First-principles data

formula & system & theory & remark & nearest-neighbour distance dNN of B (neighbour: O), charge 0 [Å] & off-centre displacement of the B atom at charge 0 [Å] \\
\hline
rhombohedral perovskite lanthanum aluminium oxide & B dopant on an Al site & r²SCAN & this charge state isn't settled & 1.39 & 0.89 \\